Simulation summary

GaAs, (O_As + Hᵢ) complex, charge +1, spin 1/2, about Cs symmetry, nucleus: Ga with 4 As at 2.45 Å, 3.93 Å from the atom with the most spin, mean of 2 alike; r²SCAN on HSE06 geometries (remark: this charge is never the stable one); ∫(ρ↑ − ρ↓) dV over the atom's Voronoi cell 0.022 electrons
reaction 5 Ti(CH3)2Cp2(g) + 13 SiH3N(CH3)2(g) → Ti5Si3(s) + 10 cyclo[CH(SiH3)CHCHCHCH](g) + 13 CH3NCH2(g) + 5 C2H4(g) + 16 H2(g); r²SCAN+rVV10//rev-vdW-DF2 (remark: this method missed its lab check, putting depositions too far uphill); electronic contribution to the reaction energy 31.10 eV; free energy change of the reaction at 200 °C, 1 bar of each gas 10.22 eV; free energy change of the reaction at 300 °C, 1 bar of each gas 6.62 eV; free energy change of the reaction at 400 °C, 1 bar of each gas 3.00 eV
amorphous Ga-Zn-O with Ga:Zn = 2:1, O atom (neighbours Ga at 1.83 Å (which has 4 O), Ga at 1.84 Å (4 O), Zn at 1.94 Å (4 O); 2.25 Å from the defect) at an O vacancy (charge 0; the missing O was bonded to 2 Ga and 1 Zn; nearest metals Ga at 1.4 Å, Ga at 1.7 Å, Zn at 2.3 Å, Ga at 3.1 Å and Ga at 3.1 Å), 1 eV smearing, energy calibration from the experimental ZnO peak position; r²SCAN with a full core hole (remark: not checked against measurements; a learned potential made the glass); O K-edge absorption intensity at the top of peak 1 of 2 (as a cross section) 1.10 Mb; O K-edge XANES peak height (absolute cross section, 2nd of 2 peaks) 0.45 Mb
the product complex of the gas-phase ligand exchange BHBr2 + BH3 → BH2Br + BH2Br, singlet; PW6B95-D3(BJ)//ωB97X-D3(BJ) (remark: not checked against measurements); 298 K enthalpy referenced to the isolated reactants -112.4 kJ mol⁻¹
InGaZnO₄ in the amorphous state, H atom (neighbours Zn at 1.61 Å (which has 2 O), Zn at 1.65 Å (3 O); nearest O at 2.50 and 2.52 Å) at an O vacancy holding one H (charge -1; as H on metal; the missing O was bonded to 2 In and 2 Zn; nearest metals Zn at 1.8 Å, Zn at 2.0 Å, In at 2.1 Å, In at 2.6 Å and Zn at 3.8 Å); HSE06 on r²SCAN geometries (remark: such values missed their lab check, which had only other elements; a learned potential made the glass; it may ionize in a larger cell; metals trap two of the electrons, and in HSE06 such forms are almost never as stable as charge +1); nuclear quadrupole coupling constant C_Q of ²H 0.094 MHz; quadrupolar asymmetry parameter η_Q 0.12
MgO in Fm-3m, Ga on Mg's site next to a vacancy of O, charge -1; r²SCAN (remark: such values missed their lab check, which had only other elements; the frozen core may make Mg's shifts 10 to 20% too large); Mg 2p binding-energy shift from the defect-free crystal in the initial-state approximation (average of 4 atoms 2.3 Å from the defect center) -0.25 eV; ΔE_B(Mg 2p) w.r.t. perfect bulk (initial-state approx., 1 atom, 3.1 Å from defect center) -0.52 eV; Mg 2p binding-energy shift from the defect-free crystal in the initial-state approximation (average of 4 atoms 3.2 Å from the defect center) -0.27 eV; Mg 2p binding-energy shift from the defect-free crystal in the initial-state approximation (average of 2 atoms 4.4 Å from the defect center) -0.59 eV; ΔE_B(Mg 2p) w.r.t. perfect bulk (initial-state approx., 1 atom, 5.4 Å from defect center) -0.65 eV
α-quartz SiO₂, (Ga_Si + Ge_Si) complex, charge +1, spin 1, about C1 symmetry, nucleus: Si with 4 O at 1.58 to 1.70 Å, 3.57 Å from the atom with the most spin; DD-PBE0 on HSE06 geometries (remark: the isotropic part lacks core polarization); ²⁹Si Fermi contact term 15.5 MHz; A_dip(²⁹Si) (A∥ = A_iso + 2A_dip) 0.45 MHz
reaction SiH₃N(CH₃)₂* → N(CH₃)₂* + SiH₃* on Si-terminated tetragonal WSi₂(112) precovered with 9.6 CO per nm², simulation cell of 1.24 nm² in the surface plane; harmonic transition-state theory on r²SCAN+rVV10//rev-vdW-DF2 (remark: the same calculation in rev-vdW-DF2 missed its lab check on clean surfaces' barriers; the surface itself rearranges; the layer rearranges into a lower form than its reference; an adsorbed state may be short-lived; the layer has a lower arrangement that the search missed; counts from the reactant's rearranged layer; the top may be too high, as its layer is in a higher form than the reactant's; the search may have missed a lower arrangement of the layer; may include a further rebuilding of the surface; the layer is metastable; may be too fast, as any rise to the separated fragments isn't counted); log10(k_1/s⁻¹), forward step, T = 200 °C -3.4; log10(k_1/s⁻¹), forward step, T = 300 °C -0.9; log10(k_1/s⁻¹), forward step, T = 400 °C 0.9
freestanding HfO₂ membrane with (100) faces and 6 cation layers, derived from the polar oIII polymorph (Pca2_1), polar axis c, 1×2 cell, bare, 1 Zr for Hf per 51 Å² cell, dopants in the middle layers; r²SCAN+rVV10 (remark: not checked against measurements); solution energy (taking up monoclinic ZrO2 and giving off monoclinic HfO2) -0.018 eV per Zr; absolute value of the change in the vacuum potential jump on dopant incorporation 0.03 eV
bare W(110) surface, C atom (bonded to 3 C, and to W of the surface) of intact adsorbed benzaldehyde, areal coverage of 0.88 per square nanometer; PBEsol ΔSCF on r²SCAN+rVV10 geometries (remark: not checked against measurements); core-level C 1s binding-energy shift (relative to C bonded to 3 C in gaseous benzaldehyde, after adding the adsorbate-free surface's work function) -1.30 eV
gas-phase dissociation Ir(allyl)(CO)2 → Ir(allyl)(CO) + CO; CCSD(T)//ωB97X-D3(BJ) (remark: not checked against measurements); D_0 2.43 eV
an intermediate of the gas-phase ligand exchange VCl4 + AlI3 → VCl3I + AlClI2, doublet, with both the old and the new bonds, off the path; PBE0-D3(BJ)//ωB97X-D3(BJ) (remark: not checked against measurements); 298 K enthalpy referenced to the isolated reactants -47.9 kJ mol⁻¹
aqueous Si–H hydrolysis on silicon with NH₃ as promoter (cluster model: Si(SiH₃)(OH)₂-H), 1 M etchant, 3 more waters treated explicitly, associative channel; ωB97M-V/C-PCM//B3LYP-D4 (remark: this method missed its lab check; the change with temperature is unreliable); log10 k (Eyring, per bond, k in s⁻¹, 80 °C, 1 M etchant) 0.7
amorphous multicomponent oxide with In, Ga and Zn cations in a mole ratio of 1:4:1, O atom (neighbours Ga at 1.84 Å (which has 4 O), Ga at 1.84 Å (3 O), Ga at 1.95 Å (6 O); 2.94 Å from the defect) at an O vacancy with one H 3.7 Å away (charge 0; as H on metal; the missing O was bonded to 3 Ga; the metals nearest to the vacant site are Ga at 1.5 Å, Zn at 2.1 Å, Ga at 2.6 Å, Ga at 3.1 Å and In at 4.0 Å); r²SCAN (remark: not checked against measurements; a learned potential made the glass; this form is never the stable one in HSE06); ¹⁷O Fermi contact term -47.0 MHz; principal ¹⁷O hyperfine coupling constant of smallest magnitude -32.1 MHz; ¹⁷O hyperfine principal value (intermediate in magnitude) -32.5 MHz; largest-magnitude principal value of the ¹⁷O hyperfine tensor -76.5 MHz
InAs(110) clean surface, neutral Si atom on As's site, 1.57 nm² slab cell; r²SCAN+rVV10 (remark: this method missed its lab check); ΔE_seg(L6→L1, the top layer), negative for favourable segregation -0.05 eV; 6th-to-2nd-layer segregation energy, negative when segregation is favoured -0.04 eV; ΔE_seg(L6→L3), negative for favourable segregation 0.01 eV; ΔE_seg (L6 → L4), <0 favourable -0.02 eV
aqueous reaction ZrF₃-OSi(OH)₃ + H₃PO₄ (Zr–O cleavage, Zr silicate cluster model), 3 additional explicit water molecules, 1 M etchant, pathway in which the metal first binds the incoming group; ωB97M-V/C-PCM//B3LYP-D4 (remark: this method missed its lab check; the metal has fewer neighbors than in many solids, so may react far more easily than its film; the metal may hold too few waters; ωB97M-V's barriers on metals are below measured ones; forms with a further bridge, which can be much lower, were left out); Gibbs free energy barrier at 25 °C (largest rise from the reactants or any preceding minimum) 34.3 kJ mol⁻¹; log10 k (Eyring, per bond, k in s⁻¹, 25 °C, 1 M etchant) 6.8
2H-WSe₂, Re_W, net magnetization 0 μB (q = +1), 1 μB (q = 0); HISS (remark: such values missed their lab check); 0 K emission peak width (FWHM) for capture of a VBM hole by the 0 charge state 0.16 eV
antipolar orthorhombic (Pbca) ZrO2 with Mg on 3.12% of the cation sites and Nb on 6.25% of the cation sites, stress-free, one quasi-random Zr29Nb2MgO64 cell; HSE06 on r²SCAN+rVV10 geometries (remark: not checked against measurements); HOMO energy relative to the polar Pca2_1 phase, anion-aligned -0.08 eV; ΔE_CBM vs polar Pca21 phase (anion alignment) -0.05 eV
reaction Rh(C2H4)2(acac)* → Rh(C2H4)2* + acac* on Rh(211) precovered with 5.6 Al per nm², 1.78 nm² cell, acac: acetylacetonate; harmonic transition-state theory on rev-vdW-DF2 (remark: this method missed its lab check on clean surfaces' barriers; may be too fast, as any rise to the separated fragments isn't counted); log10 of the probability of reaction per surface impingement from the gas at 300 °C 0.0
reaction Ti(CH3CH(CH3)O)2* → TiO(CH3CH(CH3)O)* + CH3CHCH3* on N/Ti-terminated TiN(100); r²SCAN+rVV10//rev-vdW-DF2 (remark: this method puts whole depositions too far uphill); Δ_rE for separately adsorbed species -0.47 eV
SiH₂I₂* → SiH₂I* + I* step on a RhSi(011) surface (MnP type, b < a < c) terminated by Si and precovered with 12.6 Si atoms per nm², simulation cell of 1.58 nm² in the surface plane; RPBE//rev-vdW-DF2 (remark: the search may have missed a lower arrangement of the layer; the reactant is unbound in this method, so this means little); activation energy from the adsorbed reactant 0.27 eV
amorphous multicomponent oxide with In, Ga and Zn cations in a mole ratio of 1:2:1, O atom (bonded to 3 Ga at 1.88 to 1.95 Å), quenched structure 7, no defects; LAK on r²SCAN geometries (remark: such values missed their lab check; a learned potential made the glass); ¹⁷O quadrupole coupling constant (C_Q) 5.98 MHz
AlN, (Hf_Al + O_N) complex, charge -1, spin 1/2, about Cs symmetry, nucleus: Al with 4 N at 1.88 to 1.89 Å, 5.32 Å from the atom with the most spin, mean of 2 alike; PBEsol on HSE06 geometries; ²⁷Al quadrupolar coupling constant 1.64 MHz; ∫(ρ↑ − ρ↓) dV over the atom's Voronoi cell 0.006 electrons
amorphous In-Zn-O with In:Zn = 1:2, O atom (neighbours Zn at 1.94 Å (which has 4 O), Zn at 2.03 Å (3 O), In at 2.11 Å (5 O), Zn at 2.22 Å (5 O); 3.25 Å from the defect) at an O vacancy (charge 0; the missing O was bonded to 3 In and 2 Zn; nearest metals Zn at 1.6 Å, In at 1.9 Å, In at 2.4 Å, Zn at 2.4 Å and In at 2.7 Å); r²SCAN (remark: not checked against measurements; a learned potential made the glass; includes a lasting rearrangement of the glass; with the core hole its sign may differ); initial-state O 1s core-level binding energy shift relative to the O average in the defect-free film -0.30 eV; change in the atom's initial-state O 1s binding energy on introducing the defect -0.37 eV
cubic RuSi in Pm3̄m, No. 221, freestanding (110) thin film (t = 2.27 nm), 11-layer slab at 300 K, current in the [11̄0] direction; r²SCAN (remark: not checked against measurements); ballistic electrical conductance per unit width with a rigid -0.2 eV shift of the Fermi level 14.1 G₀/nm; ballistic electrical conductance per unit width with a rigid -0.1 eV shift of the Fermi level 13.7 G₀/nm; ballistic electrical conductance per unit width with a rigid +0.1 eV shift of the Fermi level 12.2 G₀/nm; ballistic electrical conductance per unit width with a rigid +0.2 eV shift of the Fermi level 11.4 G₀/nm
oxygen vacancy close to the interface between amorphous SiO₂ and (2̄01) β-Ga₂O₃, 3.1 Å into the amorphous SiO2 from interface 2, at a site bonded to 2 Si, Fermi level at the VBM of β-Ga2O3, against O2 molecules; HISS (remark: one site in one model; not checked against measurements); formation energy for a defect charge of 0 5.66 eV
GaN, (Fe_Ga + V_Ga) complex, net magnetization 6 μB (q = -2), 5 μB (q = -3), metastable geometry for q = -3; DD-r²SCAN (remark: the spin is unsure; such values missed their lab check); relaxation energy in charge state -2, from the equilibrium geometry of charge state -3 0.61 eV; HR factor, q = -2, starting at the q = -3 geometry 14; ħω_eff, charge state q = -2, along the -2/-3 configuration coordinate 38 meV; relaxation energy in charge state -3, from the equilibrium geometry of charge state -2 0.68 eV; HR factor, q = -3, starting at the q = -2 geometry 14; ħω_eff, charge state q = -3, along the -2/-3 configuration coordinate 41 meV
the reaction Ni(CH2CHCH2)(CH2CHCH)* → Ni(CH2CHCH2)* + CH2CHCH* on Al-terminated NiAl(100); optB88-vdW//rev-vdW-DF2 (remark: this method puts whole depositions too far uphill); Δ_rE for separately adsorbed species -0.42 eV
gas-phase dissociation P(NH2)(OtBu)2⁺ → P(NH2)(OtBu) + OtBu⁺ (rearranged); ωB97M-V//ωB97X-D3(BJ) (remark: not checked against measurements); reaction energy for dissociation at 0 K 2.39 eV
aqueous oxidation of the Si-H bond of an edge Si(OH)-H group on an H-capped ten-atom silicon cage modelling the Si(100) face, by H₂O₂ with NH₃, multi-step oxidation pathway, 3 extra explicit waters, 1 mol L⁻¹ pre-associated etchant; PBE0-D3(BJ)/SMD//B3LYP-D4 (remark: this method missed its lab check); Gibbs free energy barrier at 25 °C (largest rise from the reactants or any preceding minimum) 66.1 kJ mol⁻¹; log10 of the Eyring rate constant per bond (s⁻¹) at 25 °C and 1 M preassociated etchant 1.2
gaseous SiF3I, name: trifluoroiodosilane; binary-encounter-Bethe (BEB) theory on G0W0 levels//ωB97X-D3(BJ) (remark: this method missed its lab check); peak electron-impact TICS 10.1 Å²
carbon-doped oxide (SiCOH) with one CH3 for every three Si (amorphous Si₃₀C₁₀O₅₅H₃₀ model), reaction Si-O + HBr → Si-Br + H-O of one molecule with one Si-O bond, site selected as typical, Si–O distance 1.62 Å, first shell of 4 O for the attacked Si and 2 Si for the leaving O, Si–O–Si = 137°; rev-vdW-DF2 on r²SCAN+rVV10 geometries (remark: barely checked against measurements; the glass is a bond-switching model; probably about 0.2 eV too low, to judge by coupled cluster on molecules; the attacked bond doesn't fully break); transition state energy E_TS (referenced to the free gas and pristine glass) 1.42 eV; transition-state energy above the molecule's lowest state beside the bond 1.34 eV